Simulation summary

bare molybdenum(110), reaction MoO2Cl2 → MoO2Cl* + Cl* at a full inhibitor layer of CF3C2H4SH (bound by CF3C2H4SH → C3H4SF3* + ½ H2; 5.9 per nm²), 1.54 nm² cell, gas at 10 Pa
functional: transition-state theory on rev-vdW-DF2//r²SCAN+rVV10
remark: not checked against measurements; from a constrained structure, not a true saddle; its electronic state is in doubt; the inhibitors move aside, over an unknown barrier; the rate leaves out the wait in a deeper state, so may be far too fast; the top may be a constrained point on the way into the layer; with estimated vibrations
activation energy of the reaction from the adsorbed state, from the local Arrhenius slope at 400 °C: 3.48 eV
decadic logarithm of the rate coefficient in s⁻¹ for reaction out of the adsorbed state at 400 °C: -13.9

amorphous MoO3 with an OH density of 4.1 nm⁻², as a model of native Mo oxide, reaction C4H12NSi* + H2 → C4H13NSi + H* at a full inhibitor layer of bis(dimethylamino)dimethylsilane (bound by SiMe2(NMe2)2 + H* → SiC4H12N* + C2H7N; 2.0 per nm²), 1.46 nm² cell, gas at 10 Pa
functional: transition-state theory on optB88-vdW//r²SCAN+rVV10
remark: r2SCAN+rVV10 missed its lab check on layers' densities and losses; from a constrained structure, not a true saddle; one patch of a glass that a learned potential made; with estimated vibrations
activation energy of the reaction from the adsorbed state, from the local Arrhenius slope at 250 °C: 1.83 eV
decadic logarithm of the rate coefficient in s⁻¹ for reaction out of the adsorbed state at 250 °C: -5.5
log10 of the reactive sticking coefficient at 250 °C: -17.8

bare Ru(0001), reaction CH3S* + H2O → MeSH + OH* at a full inhibitor layer of methanethiol (bound by MeSH → CH3S* + ½ H2; 6.3 per nm²), 1.57 nm² cell, gas at 10 Pa
functional: transition-state theory on optB88-vdW//r²SCAN+rVV10
remark: r2SCAN+rVV10 missed its lab check on layers' densities and losses; a higher saddle may lie on the way
activation energy of the reaction from the adsorbed state, from the local Arrhenius slope at 250 °C: 0.99 eV
decadic logarithm of the rate coefficient in s⁻¹ for reaction out of the adsorbed state at 250 °C: 2.2
log10 of the back-reaction rate constant in s⁻¹ at 250 °C: 12.7
log10 of the reactive sticking coefficient at 250 °C: -14.0

a-Al2O3 with an OH site density of 7.2 sites/nm², reaction WF6 → WF5* + F* at a full inhibitor layer of bis(dimethylamino)dimethylsilane (bound by SiMe2(NMe2)2 + H* → SiC4H12N* + C2H7N; 1.8 per nm²), 1.11 nm² cell, gas at 10 Pa
functional: transition-state theory on HSE06-D3(BJ)//r²SCAN+rVV10
remark: not checked against measurements; from a constrained structure, not a true saddle; one patch of a glass that a learned potential made; other bonds change too; the slab has a lower form; the top may be a constrained point on the way into the layer; with estimated vibrations
activation energy of the reaction from the adsorbed state, from the local Arrhenius slope at 400 °C: 0.19 eV
decadic logarithm of the rate coefficient in s⁻¹ for reaction out of the adsorbed state at 400 °C: 9.2
log10 of the reactive sticking coefficient at 400 °C: -4.3

amorphous HfO2 with 6.7 OH per nm², reaction O-H* + InMe3 → O-InMe2* + CH4 (InMe3 = trimethylindium) at a full inhibitor layer of butanethiol (bound by BuSH + OH* → C4H9S* + H2O; 3.3 per nm²), less one molecule per cell,, 1.19 nm² cell, gas at 10 Pa
functional: transition-state theory on HSE06-D3(BJ)//r²SCAN+rVV10
remark: not checked against measurements; one patch of a glass that a learned potential made; with estimated vibrations
activation energy of the reaction from the adsorbed state, from the local Arrhenius slope at 250 °C: 0.82 eV
decadic logarithm of the rate coefficient in s⁻¹ for reaction out of the adsorbed state at 250 °C: 5.2
log10 of the back-reaction rate constant in s⁻¹ at 250 °C: -3.5
Arrhenius activation energy of the gaseous product's desorption step, 250 °C: 0.07 eV
log10 k in s⁻¹ for the product desorption step at 250 °C: 12.2
log10 of the reactive sticking coefficient at 250 °C: -3.0

a-SiO2 with an OH site density of 4.1 sites/nm², reaction O-H* + Ru(EtCp)(NC4H4) → O-Ru(EtCp)* + pyrrole (Ru(EtCp)(NC4H4) = (ethylcyclopentadienyl)(pyrrolyl)ruthenium) at a full inhibitor layer of (dimethylamino)trimethylsilane (bound by SiMe3(NMe2) + H* → SiC3H9* + C2H7N; 2.8 per nm²), less one molecule per cell,, 1.45 nm² cell, gas at 10 Pa
functional: transition-state theory on HSE06-D3(BJ)//r²SCAN+rVV10
remark: not checked against measurements; from a constrained structure, not a true saddle; one patch of a glass that a learned potential made; the slab has a lower form; the top may be a constrained point on the way into the layer; with estimated vibrations
activation energy of the reaction from the adsorbed state, from the local Arrhenius slope at 250 °C: 1.24 eV
decadic logarithm of the rate coefficient in s⁻¹ for reaction out of the adsorbed state at 250 °C: -0.1
log10 of the back-reaction rate constant in s⁻¹ at 250 °C: 7.1
log10 of the reactive sticking coefficient at 250 °C: -11.7

H/Ge(100)-(2×1) at one H per dimer atom, reaction Ge-H* + Ru(tmm)(CO)3 → Ge-Ru(CO)3(tmm·H)* (Ru(tmm)(CO)3 = tricarbonyl(trimethylenemethane)ruthenium), 1.28 nm² cell, gas at 10 Pa
functional: transition-state theory on optB88-vdW//r²SCAN+rVV10
remark: r2SCAN+rVV10 missed its lab check on sticking probabilities
activation energy of the reaction from the adsorbed state, from the local Arrhenius slope at 250 °C: 1.26 eV
decadic logarithm of the rate coefficient in s⁻¹ for reaction out of the adsorbed state at 250 °C: 1.7
log10 of the back-reaction rate constant in s⁻¹ at 250 °C: -3.7
log10 of the reactive sticking coefficient at 250 °C: -11.2

TiN(111), with a full layer of NH in the places of the next N, reaction Mo(CO)6 → Mo(CO)5* + CO, 0.93 nm² cell, gas at 10 Pa
functional: transition-state theory on rev-vdW-DF2//r²SCAN+rVV10
remark: this method missed its lab check on sticking probabilities; a lower path may exist
activation energy of the reaction from the adsorbed state, from the local Arrhenius slope at 250 °C: 1.28 eV
decadic logarithm of the rate coefficient in s⁻¹ for reaction out of the adsorbed state at 250 °C: 1.2
log10 of the back-reaction rate constant in s⁻¹ at 250 °C: 8.0
log10 of the reactive sticking coefficient at 250 °C: -12.5

hydroxylated hexagonal La2O3(0001), with 10.0 OH per nm², reaction O-H* + Ru(EtCp)2 → O-Ru(EtCp)* + EtCpH (Ru(EtCp)2 = bis(ethylcyclopentadienyl)ruthenium), 1.20 nm² cell, gas at 10 Pa
functional: transition-state theory on optB88-vdW//r²SCAN+rVV10
remark: r2SCAN+rVV10 missed its lab check on sticking probabilities; the slab has a lower form; the surface has many forms, and lower ones may exist
activation energy of the reaction from the adsorbed state, from the local Arrhenius slope at 250 °C: 2.05 eV
decadic logarithm of the rate coefficient in s⁻¹ for reaction out of the adsorbed state at 250 °C: -7.5
log10 of the back-reaction rate constant in s⁻¹ at 250 °C: 9.9
log10 of the reactive sticking coefficient at 250 °C: -15.7

bare tungsten(110), reaction Hf(NMe2)4 → C8H23HfN4* + H* (by C-H scission; Hf(NMe2)4 = tetrakis(dimethylamido)hafnium) at a full inhibitor layer of 1-hexene (bound by BuCHCH2 → C6H11* + ½ H2; 3.4 per nm²), less one molecule per cell,, 1.48 nm² cell, gas at 10 Pa
functional: transition-state theory on optB88-vdW//r²SCAN+rVV10
remark: not checked against measurements; with estimated vibrations
activation energy of the reaction from the adsorbed state, from the local Arrhenius slope at 250 °C: 0.88 eV
decadic logarithm of the rate coefficient in s⁻¹ for reaction out of the adsorbed state at 250 °C: 0.1
log10 of the back-reaction rate constant in s⁻¹ at 250 °C: 6.3
log10 of the reactive sticking coefficient at 250 °C: -9.0

bare rhodium(111), reaction [C6H6N]* + HfCl4 → Cl* + [C6H6N]HfCl3 at a full inhibitor layer of aniline (bound by aniline → C6H6N* + ½ H2; 3.0 per nm²), 0.99 nm² cell, gas at 10 Pa
functional: transition-state theory on r²SCAN+rVV10
remark: not checked against measurements; from a constrained structure, not a true saddle; r2SCAN+rVV10's magnetism here may be an artefact; with estimated vibrations
activation energy of the reaction from the adsorbed state, from the local Arrhenius slope at 250 °C: 0.23 eV
log10 A (s⁻¹), reaction from the adsorbed state, 250 °C: 13.1
decadic logarithm of the rate coefficient in s⁻¹ for reaction out of the adsorbed state at 250 °C: 10.9
log10 of the back-reaction rate constant in s⁻¹ at 250 °C: 6.0
log10 of the reactive sticking coefficient at 250 °C: -0.5

amorphous Si3N4 with surface densities of 4.3 NH2 and 4.3 NH per nm², reaction [C2H4S2]H* + Hf(NMe2)4 → [C2H4S2]Hf(NMe2)3* + HNMe2 (Hf(NMe2)4 = tetrakis(dimethylamido)hafnium) at a full inhibitor layer of 1,2-ethanedithiol (bound by ethanedithiol + NH2* → C2H5S2* + NH3; 3.4 per nm²), 1.16 nm² cell, gas at 10 Pa
functional: transition-state theory on rev-vdW-DF2//r²SCAN+rVV10
remark: not checked against measurements; its edge-sharing tetrahedra may be unusually reactive; one patch of a glass that a learned potential made; the reference layer relaxed to a lower form; the slab has a lower form; the top may be a constrained point on the way into the layer; with estimated vibrations
activation energy of the reaction from the adsorbed state, from the local Arrhenius slope at 250 °C: 0.22 eV
decadic logarithm of the rate coefficient in s⁻¹ for reaction out of the adsorbed state at 250 °C: 11.0
log10 of the back-reaction rate constant in s⁻¹ at 250 °C: 5.9
log10 of the reactive sticking coefficient at 250 °C: -2.4

bare WC(0001), ending in W, reaction HfCl4 → HfCl3* + Cl* at a full inhibitor layer of (dimethylamino)trimethylsilane (bound by SiMe3(NMe2) → SiC4H12N* + CH3*; 1.1 per nm²), 0.88 nm² cell, gas at 10 Pa
functional: transition-state theory on r²SCAN+rVV10
remark: not checked against measurements; with estimated vibrations
activation energy of the reaction from the adsorbed state, from the local Arrhenius slope at 250 °C: 0.15 eV
log10 A (s⁻¹), reaction from the adsorbed state, 250 °C: 13.1
decadic logarithm of the rate coefficient in s⁻¹ for reaction out of the adsorbed state at 250 °C: 11.7
log10 of the back-reaction rate constant in s⁻¹ at 250 °C: 12.1
log10 of the gross forward rate per site in s⁻¹ at 250 °C, not corrected for the reverse reaction: 4.1

amorphous InGaZnO4 with 6.9 OH per nm², reaction O-H* + Ru(tmm)(CO)3 → O-Ru(CO)3(tmm·H)* (Ru(tmm)(CO)3 = tricarbonyl(trimethylenemethane)ruthenium) at a full inhibitor layer of aniline (bound by aniline + OH* → C6H6N* + H2O; 4.3 per nm²), 1.16 nm² cell, gas at 10 Pa
functional: transition-state theory on r²SCAN+rVV10
remark: not checked against measurements; from a constrained structure, not a true saddle; one patch of a glass that a learned potential made; the slab has a lower form; with estimated vibrations
activation energy of the reaction from the adsorbed state, from the local Arrhenius slope at 250 °C: 3.51 eV
log10 A (s⁻¹), reaction from the adsorbed state, 250 °C: 12.9
decadic logarithm of the rate coefficient in s⁻¹ for reaction out of the adsorbed state at 250 °C: -20.9
log10 of the reactive sticking coefficient at 250 °C: -33.9

bare copper(111), reaction Ru(EtCp)2 → C14H17Ru* + H* (by C-H scission; Ru(EtCp)2 = bis(ethylcyclopentadienyl)ruthenium) at a full inhibitor layer of thiophene (bound by thiophene → C4H3S* + ½ H2; 4.7 per nm²), less one molecule per cell,, 1.48 nm² cell, gas at 10 Pa
functional: transition-state theory on optB88-vdW//r²SCAN+rVV10
remark: not checked against measurements; with estimated vibrations
activation energy of the reaction from the adsorbed state, from the local Arrhenius slope at 250 °C: 1.84 eV
decadic logarithm of the rate coefficient in s⁻¹ for reaction out of the adsorbed state at 250 °C: -3.9
log10 of the back-reaction rate constant in s⁻¹ at 250 °C: 6.8
log10 of the reactive sticking coefficient at 250 °C: -12.5

bare CoSi2(111) with the surface stacking sequence Si/Co/Si, reaction Ru(tmm)(CO)3 → Ru(tmm)(CO)2* + CO* (Ru(tmm)(CO)3 = tricarbonyl(trimethylenemethane)ruthenium) at a full inhibitor layer of aniline (bound by aniline → C6H6N* + H*; 3.6 per nm²), 1.10 nm² cell, gas at 10 Pa
functional: transition-state theory on optB88-vdW//r²SCAN+rVV10
remark: not checked against measurements; a structure isn't fully relaxed; an upper limit; from a constrained structure, not a true saddle; the true top may be higher; with estimated vibrations
activation energy of the reaction from the adsorbed state, from the local Arrhenius slope at 250 °C: 2.32 eV
decadic logarithm of the rate coefficient in s⁻¹ for reaction out of the adsorbed state at 250 °C: -11.7
log10 of the reactive sticking coefficient at 250 °C: -22.9

distorted bare cubic TaN(100) surface, reaction SiMe3(NMe2) → C5H14NSi* + H* (by C-H scission, on the surface's metal atoms; SiMe3(NMe2) = (dimethylamino)trimethylsilane), 1.54 nm² cell, gas at 10 Pa
functional: transition-state theory on rev-vdW-DF2//r²SCAN+rVV10
remark: this method missed its lab check on sticking probabilities; a structure isn't fully relaxed; its electronic state is in doubt; the ideal slab's distortion is peculiar to this cell
activation energy of the reaction from the adsorbed state, from the local Arrhenius slope at 250 °C: 0.60 eV
decadic logarithm of the rate coefficient in s⁻¹ for reaction out of the adsorbed state at 250 °C: 6.7
log10 of the back-reaction rate constant in s⁻¹ at 250 °C: -3.6
log10 of the reactive sticking coefficient at 250 °C: -3.5

hydroxylated rutile SnO2(110), with 4.7 terminal OH and 4.7 bridging OH per nm², reaction O-[C3H9Si]* + HfCl4 → O-HfCl3* + [C3H9Si]Cl at a full inhibitor layer of (dimethylamino)trimethylsilane (bound by SiMe3(NMe2) + H* → SiC3H9* + C2H7N; 2.3 per nm²), 1.29 nm² cell, gas at 10 Pa
functional: transition-state theory on rev-vdW-DF2//r²SCAN+rVV10
remark: not checked against measurements; from a constrained structure, not a true saddle; sensitive to the slab's thickness; the top may be a constrained point on the way into the layer; with estimated vibrations
activation energy of the reaction from the adsorbed state, from the local Arrhenius slope at 250 °C: 1.44 eV
decadic logarithm of the rate coefficient in s⁻¹ for reaction out of the adsorbed state at 250 °C: -2.2
log10 of the back-reaction rate constant in s⁻¹ at 250 °C: 2.4
log10 of the reactive sticking coefficient at 250 °C: -17.4